Computed values

Q: What does DFT-PBE give for hexagonal CuIr (P-6m2)?
A: The K0 is 234 GPa.